Simulation summary

[DD-RSH-CAM] ordered BaSe0.5S0.5 (R-3m, No. 166), K_Ba (remark: further charges may be stable): transition level above valence band (+1/-1) = 0.52 eV, transition level below conduction band (+1/-1) = 3.07 eV
[HSE06] zinc silicate-II, Zn_i (remark: further charges may be stable): transition level above valence band (+2/+1) = 3.93 eV, transition level below conduction band (+2/+1) = 0.80 eV, transition level above valence band (+1/0) = 4.22 eV, transition level below conduction band (+1/0) = 0.52 eV
[r2SCAN with HSE06 band edges] Ca4SiN4 (P21/c, No. 14), V_Si: transition level above valence band (+4/+3) = 0.36 eV, transition level below conduction band (+4/+3) = 2.11 eV, transition level above valence band (+3/+2) = 0.69 eV, transition level below conduction band (+3/+2) = 1.78 eV, transition level above valence band (+2/+1) = 1.28 eV, transition level below conduction band (+2/+1) = 1.19 eV
[r2SCAN+rVV10 with HSE06 band edges] LaBi3Te6 (P21/m), La vacancy (remark: further charges may be stable): transition level above valence band (+1/-1) = 0.06 eV, transition level below conduction band (+1/-1) = 1.07 eV, transition level above valence band (-1/-3) = 0.30 eV, transition level below conduction band (-1/-3) = 0.83 eV
[r²SCAN] ZrSiO4 (I41/amd), vacancy of O next to a vacancy of Si (remark: v_O–v_Si(+2) can rearrange into a lower defect; the host may rearrange around v_O–v_Si(+2); the host may rearrange around v_O–v_Si(+1); v_O–v_Si can rearrange into a lower defect): transition level above valence band (+2/+1) = 0.47 eV
[r2SCAN+rVV10 with HSE06 band edges] SrCuSb (P63/mmc), Sr on Cu's site: transition level above valence band (+1/0) = 0.37 eV, transition level below conduction band (+1/0) = 0.03 eV
[HSE06] Zn2BeO3 (Imm2, No. 44), V_Zn (remark: further charges may be stable): transition level above valence band (+2/-1) = 0.82 eV, transition level below conduction band (+2/-1) = 2.75 eV, transition level above valence band (-1/-2) = 1.35 eV, transition level below conduction band (-1/-2) = 2.22 eV
[r²SCAN] Si (silicon), Ge_Si-V_Si associate (remark: the host may rearrange around Ge_Si–v_Si(-2)): transition level above valence band (-1/-2) = 0.83 eV
[HSE06] LaBiCu2O2Se2 (P4mm), interstitial H: transition level above valence band (+1/0) = 1.01 eV, transition level below conduction band (+1/0) = 0.00 eV
[HSE06] ZnGa2O4 (zinc gallate) (Imma, No. 74), N_O, 8i position, fractional coordinates 0.24, 0.25, 1.0: transition level above valence band (0/-1) = 1.63 eV, transition level below conduction band (0/-1) = 1.74 eV
[HSE06] Ca2NF (Fd-3m), N on F's site (remark: further charges may be stable): transition level above valence band (-1/-2) = 1.17 eV, transition level below conduction band (-1/-2) = 1.82 eV
[HSE06] CuMg2GaSe4 (I-42m), Ho on Cu's site (remark: 4f levels left out): transition level above valence band (+2/0) = 1.77 eV, transition level below conduction band (+2/0) = 0.44 eV
[DD-RSH-CAM] Sc2WO6 (P42/mnm, No. 136), Sc_W (remark: further charges may be stable): transition level above valence band (-1/-2) = 0.83 eV, transition level below conduction band (-1/-2) = 4.04 eV, transition level above valence band (-2/-3) = 1.94 eV, transition level below conduction band (-2/-3) = 2.93 eV
[DD-RSH-CAM] kermesite (antimony oxysulfide), V_O, 2i position, fractional coordinates 0.07, 0.91, 0.07 (remark: further charges may be stable): transition level above valence band (+2/0) = 1.95 eV, transition level below conduction band (+2/0) = 0.22 eV
[DD-RSH-CAM] cubic yttrium oxide (Ia-3, No. 206), C_Y, 24d site (0.28, 0, 0.25): transition level above valence band (+1/-1) = 4.81 eV, transition level below conduction band (+1/-1) = 2.24 eV, transition level above valence band (-1/-2) = 6.36 eV, transition level below conduction band (-1/-2) = 0.70 eV, transition level above valence band (-2/-3) = 6.48 eV, transition level below conduction band (-2/-3) = 0.57 eV
[r2SCAN with HSE06 band edges] Si2(CN2)N2 (Aea2, No. 41), Sn_C (remark: further charges may be stable): transition level above valence band (+1/0) = 0.92 eV, transition level below conduction band (+1/0) = 4.85 eV, transition level above valence band (0/-1) = 2.75 eV, transition level below conduction band (0/-1) = 3.02 eV, transition level above valence band (-1/-2) = 3.68 eV, transition level below conduction band (-1/-2) = 2.10 eV